- K3Y3ZrS8 (R-3m): r2SCAN + SOC spin-orbit-induced spin splitting in the valence band 0.00 meV, valence-band spin-splitting coefficient α 0.00 eV Å, conduction-band spin splitting 0.00 meV, spin-splitting parameter α of the conduction band 0.00 eV Å
- tetragonal Rb$_{2}$BaPa$_{2}$S$_{7}$ (I4/mmm): r2SCAN + SOC spin-orbit-induced spin splitting in the valence band 0.00 meV, valence-band spin-splitting coefficient α 0.00 eV Å, conduction-band spin splitting 0.00 meV, spin-splitting parameter α of the conduction band 0.00 eV Å
- monoclinic CaSe$_{2}$O$_{5}$ (calcium diselenite) (C2/c): r2SCAN + SOC spin-orbit-induced spin splitting in the valence band 0.00 meV, valence-band spin-splitting coefficient α 0.00 eV Å, conduction-band spin splitting 0.00 meV, spin-splitting parameter α of the conduction band 0.00 eV Å
- Ba5P4 (Cmce): r2SCAN + SOC spin-orbit-induced spin splitting in the valence band 0.00 meV, valence-band spin-splitting coefficient α 0.00 eV Å, conduction-band spin splitting 0.00 meV, spin-splitting parameter α of the conduction band 0.00 eV Å
- cubic Tl$_{3}$TaSe$_{4}$ (thallium tantalum selenide) (I-43m): r2SCAN + SOC spin-orbit-induced spin splitting in the valence band 23 meV, valence-band spin-splitting coefficient α 0.50 eV Å, conduction-band spin splitting 0.00 meV
- orthorhombic Tl$_{2}$S$_{3}$ (thallium(III) sulfide) (Cmc2$_{1}$): r2SCAN + SOC spin-orbit-induced spin splitting in the valence band 3 meV, conduction-band spin splitting 0.00 meV, spin-splitting parameter α of the conduction band 0.17 eV Å
- C10H8Cl2N2OPb (C2): r2SCAN + SOC spin-orbit-induced spin splitting in the valence band 3 meV, conduction-band spin splitting 0.00 meV
- trigonal K$_{3}$ICl$_{2}$ (P-3m1): r2SCAN + SOC spin-orbit-induced spin splitting in the valence band 0.00 meV, valence-band spin-splitting coefficient α 0.00 eV Å, conduction-band spin splitting 0.00 meV, spin-splitting parameter α of the conduction band 0.00 eV Å